LAK on r2SCAN geometries predicts that a Ga atom (bonded to 4 O; 3.79 Å from the defect) at an O vacancy (charge +2; the missing O was bonded to 2 Ga and 1 Zn; nearest metals Ga at 2.0 Å, Ga at 2.4 Å, Zn at 2.9 Å, Ga at 3.0 Å and Zn at 3.7 Å) in a-GaZnO (Ga:Zn = 2:1) (remark: such values missed their lab check; a learned potential made the glass; includes a lasting rearrangement of the glass) has a ⁷¹Ga QCC (C_Q) of -17.9 MHz.

r2SCAN predicts that a Ga atom (neighbours O at 1.77, 1.78 and 1.78 Å; nearest metal Ga at 2.88 Å; 2.45 Å from the defect) at an O vacancy (charge +2; the missing O was bonded to 3 Ga; nearest metals Ga at 2.1 Å, Ga at 2.4 Å, Ga at 2.5 Å, In at 3.2 Å and Ga at 3.3 Å) in a-InGaO (In:Ga = 1:2) (remark: such values missed their lab check; a learned potential made the glass) has a ⁷¹Ga QCC (C_Q) of 64.5 MHz and an asymmetry parameter η of the electric field gradient tensor of 0.09.